Simulation summary

PtMgLi₂ in #216
functional: r2SCAN meta-GGA
fraction of incident solar radiation absorbed by a flat surface: 28 %
quasi-static Q_LSPR (−ε_1/ε_2) at 633 nm: 0.90
633 nm reflectivity: 70 %
visible light transmission (VLT) at 10 nm film thickness: 36 %
633 nm reflectivity contrast between light polarizations: 0 points
middle principal plasma frequency normalised by the highest: 1

Al₂GaGe₃ in #10
functional: r2SCAN meta-GGA
fraction of incident solar radiation absorbed by a flat surface: 11 %
quasi-static Q_LSPR (−ε_1/ε_2) at 300 nm: 4.41
300 nm reflectivity: 90 %
visible light transmission (VLT) at 10 nm film thickness: 6 %
300 nm reflectivity contrast between light polarizations: 6 points

PdAg4Cd2In2 in Fmmm
functional: r2SCAN meta-GGA
fraction of incident solar radiation absorbed by a flat surface: 22 %
quasi-static Q_LSPR (−ε_1/ε_2) at 633 nm: 1.18
633 nm reflectivity: 74 %
visible light transmission (VLT) at 10 nm film thickness: 31 %
633 nm reflectivity contrast between light polarizations: 11 points
average interband ε_2 from 800 to 2500 nm: 26.4

PbAcTe in I4/mmm
functional: r2SCAN meta-GGA
fraction of incident solar radiation absorbed by a flat surface: 51 %
visible light transmission (VLT) at 200 nm film thickness: 3 %
middle principal plasma frequency normalised by the highest: 1

Ti3AlC in Pm-3m
functional: r2SCAN meta-GGA
fraction of incident solar radiation absorbed by a flat surface: 50 %
quasi-static Q_LSPR (−ε_1/ε_2) at 532 nm: 0.00
532 nm reflectivity: 57 %
visible light transmission (VLT) at 10 nm film thickness: 15 %

Cu₆TlS₄ in #139
functional: r2SCAN meta-GGA
fraction of incident solar radiation absorbed by a flat surface: 71 %
visible light transmission (VLT) at 200 nm film thickness: 1 %
633 nm reflectivity: 30 %
quasi-static Q_LSPR (−ε_1/ε_2) at 633 nm: 0.00
633 nm reflectivity contrast between light polarizations: 1 points

TlY₂C in #194
functional: r2SCAN+rVV10
fraction of incident solar radiation absorbed by a flat surface: 50 %
quasi-static Q_LSPR (−ε_1/ε_2) at 633 nm: 0.00
633 nm reflectivity: 50 %
visible light transmission (VLT) at 10 nm film thickness: 39 %
633 nm reflectivity contrast between light polarizations: 14 points

MoNbSi₄ in #123
functional: r2SCAN+rVV10
fraction of incident solar radiation absorbed by a flat surface: 52 %
quasi-static Q_LSPR (−ε_1/ε_2) at 1550 nm: 0.15
1550 nm reflectivity: 61 %
1550 nm reflectivity contrast between light polarizations: 1 points

Pd₂SrSi₂ in #129
functional: r2SCAN meta-GGA
fraction of incident solar radiation absorbed by a flat surface: 31 %
quasi-static Q_LSPR (−ε_1/ε_2) at 633 nm: 1.22
633 nm reflectivity: 73 %
visible light transmission (VLT) at 10 nm film thickness: 43 %
633 nm reflectivity contrast between light polarizations: 3 points
average interband ε_2 from 800 to 2500 nm: 37.4

In₃MgSr in #119
functional: r2SCAN meta-GGA
fraction of incident solar radiation absorbed by a flat surface: 42 %
quasi-static Q_LSPR (−ε_1/ε_2) at 555 nm: 0.13
555 nm reflectivity: 58 %
visible light transmission (VLT) at 10 nm film thickness: 18 %
555 nm reflectivity contrast between light polarizations: 6 points
middle principal plasma frequency normalised by the highest: 1

ThNiSi in I41md
functional: r2SCAN+rVV10
fraction of incident solar radiation absorbed by a flat surface: 46 %
quasi-static Q_LSPR (−ε_1/ε_2) at 633 nm: 0.00
633 nm reflectivity: 51 %

Bi₂Th in #129
functional: r2SCAN+rVV10
fraction of incident solar radiation absorbed by a flat surface: 47 %
quasi-static Q_LSPR (−ε_1/ε_2) at 1064 nm: 0.55
1064 nm reflectivity: 66 %
visible light transmission (VLT) at 10 nm film thickness: 22 %
1064 nm reflectivity contrast between light polarizations: 28 points

CuThSi in #194
functional: r2SCAN+rVV10
fraction of incident solar radiation absorbed by a flat surface: 49 %
quasi-static Q_LSPR (−ε_1/ε_2) at 633 nm: 0.00
633 nm reflectivity: 53 %
visible light transmission (VLT) at 10 nm film thickness: 26 %
633 nm reflectivity contrast between light polarizations: 6 points
middle principal plasma frequency normalised by the highest: 1

PdAsS in #31
functional: r2SCAN meta-GGA
fraction of incident solar radiation absorbed by a flat surface: 51 %
visible light transmission (VLT) at 200 nm film thickness: 0.0 %

Pd₂SrGe₂ in #139
functional: r2SCAN meta-GGA
fraction of incident solar radiation absorbed by a flat surface: 40 %
quasi-static Q_LSPR (−ε_1/ε_2) at 633 nm: 0.40
633 nm reflectivity: 55 %
visible light transmission (VLT) at 10 nm film thickness: 50 %
633 nm reflectivity contrast between light polarizations: 21 points

BiLi₂Na₁₁ in #123
functional: r2SCAN meta-GGA
fraction of incident solar radiation absorbed by a flat surface: 12 %
quasi-static Q_LSPR (−ε_1/ε_2) at 555 nm: 3.27
555 nm reflectivity: 82 %
visible light transmission (VLT) at 10 nm film thickness: 71 %
555 nm reflectivity contrast between light polarizations: 3 points
middle principal plasma frequency normalised by the highest: 1

ThBiN in #129
functional: r2SCAN+rVV10
fraction of incident solar radiation absorbed by a flat surface: 40 %
quasi-static Q_LSPR (−ε_1/ε_2) at 633 nm: 0.00
633 nm reflectivity: 60 %

Al₁₆Pt₇Li₆ in #225
functional: r2SCAN meta-GGA
fraction of incident solar radiation absorbed by a flat surface: 45 %
quasi-static Q_LSPR (−ε_1/ε_2) at 633 nm: 0.00
633 nm reflectivity: 34 %
visible light transmission (VLT) at 10 nm film thickness: 40 %
633 nm reflectivity contrast between light polarizations: 0 points
middle principal plasma frequency normalised by the highest: 1

SnAuNa in #62
functional: r2SCAN meta-GGA
fraction of incident solar radiation absorbed by a flat surface: 40 %
quasi-static Q_LSPR (−ε_1/ε_2) at 633 nm: 0.18
633 nm reflectivity: 59 %
visible light transmission (VLT) at 10 nm film thickness: 23 %

SnGaCa in #194
functional: r2SCAN meta-GGA
fraction of incident solar radiation absorbed by a flat surface: 47 %
quasi-static Q_LSPR (−ε_1/ε_2) at 532 nm: 0.00
532 nm reflectivity: 57 %
visible light transmission (VLT) at 10 nm film thickness: 14 %
532 nm reflectivity contrast between light polarizations: 3 points

InCdLi in #187
functional: r2SCAN meta-GGA
fraction of incident solar radiation absorbed by a flat surface: 28 %
quasi-static Q_LSPR (−ε_1/ε_2) at 250 nm: 2.35
250 nm reflectivity: 74 %
visible light transmission (VLT) at 10 nm film thickness: 13 %
250 nm reflectivity contrast between light polarizations: 2 points

Pd₆Sr₂B in #225
functional: r2SCAN meta-GGA
fraction of incident solar radiation absorbed by a flat surface: 49 %
quasi-static Q_LSPR (−ε_1/ε_2) at 633 nm: 0.03
633 nm reflectivity: 51 %
visible light transmission (VLT) at 10 nm film thickness: 31 %
633 nm reflectivity contrast between light polarizations: 0 points
middle principal plasma frequency normalised by the highest: 1

HgMg₂Sr₂ in #139
functional: r2SCAN meta-GGA
fraction of incident solar radiation absorbed by a flat surface: 26 %
quasi-static Q_LSPR (−ε_1/ε_2) at 633 nm: 1.32
633 nm reflectivity: 74 %
visible light transmission (VLT) at 10 nm film thickness: 38 %
633 nm reflectivity contrast between light polarizations: 8 points
middle principal plasma frequency normalised by the highest: 1

SnPtNb in #216
functional: r2SCAN meta-GGA
fraction of incident solar radiation absorbed by a flat surface: 55 %
quasi-static Q_LSPR (−ε_1/ε_2) at 633 nm: 0.00
633 nm reflectivity: 45 %
visible light transmission (VLT) at 10 nm film thickness: 19 %

h-RuHfP
functional: r2SCAN meta-GGA
fraction of incident solar radiation absorbed by a flat surface: 48 %
quasi-static Q_LSPR (−ε_1/ε_2) at 450 nm: 0.00
450 nm reflectivity: 50 %
450 nm reflectivity contrast between light polarizations: 11 points

LiZnGa in P63/mmc
functional: r2SCAN meta-GGA
fraction of incident solar radiation absorbed by a flat surface: 27 %
quasi-static Q_LSPR (−ε_1/ε_2) at 250 nm: 1.79
250 nm reflectivity: 71 %
visible light transmission (VLT) at 10 nm film thickness: 19 %
250 nm reflectivity contrast between light polarizations: 3 points

SnBaGe₃ in #107
functional: r2SCAN meta-GGA
fraction of incident solar radiation absorbed by a flat surface: 36 %
quasi-static Q_LSPR (−ε_1/ε_2) at 800 nm: 0.35
800 nm reflectivity: 64 %
visible light transmission (VLT) at 10 nm film thickness: 19 %

YOTeBr in #129
functional: r2SCAN+rVV10
fraction of incident solar radiation absorbed by a flat surface: 66 %
quasi-static Q_LSPR (−ε_1/ε_2) at 1550 nm: 5.34
1550 nm reflectivity: 67 %
1550 nm reflectivity contrast between light polarizations: 81 points

Hf2CN in R-3m
functional: r2SCAN meta-GGA
fraction of incident solar radiation absorbed by a flat surface: 37 %
quasi-static Q_LSPR (−ε_1/ε_2) at 633 nm: 0.93
633 nm reflectivity: 54 %
visible light transmission (VLT) at 10 nm film thickness: 70 %
633 nm reflectivity contrast between light polarizations: 10 points
middle principal plasma frequency normalised by the highest: 1

Sn₃PdNa₂ in #123
functional: r2SCAN+rVV10
fraction of incident solar radiation absorbed by a flat surface: 38 %
quasi-static Q_LSPR (−ε_1/ε_2) at 633 nm: 0.37
633 nm reflectivity: 62 %
visible light transmission (VLT) at 10 nm film thickness: 29 %
633 nm reflectivity contrast between light polarizations: 26 points

Cd₂PdCa in #63
functional: r2SCAN meta-GGA
fraction of incident solar radiation absorbed by a flat surface: 30 %
quasi-static Q_LSPR (−ε_1/ε_2) at 633 nm: 1.25
633 nm reflectivity: 75 %
visible light transmission (VLT) at 10 nm film thickness: 41 %
633 nm reflectivity contrast between light polarizations: 15 points
average interband ε_2 from 800 to 2500 nm: 36.8

Bi₂Pd₂Ba in #129
functional: r2SCAN+rVV10
fraction of incident solar radiation absorbed by a flat surface: 43 %
quasi-static Q_LSPR (−ε_1/ε_2) at 1550 nm: 0.84
1550 nm reflectivity: 79 %
1550 nm reflectivity contrast between light polarizations: 7 points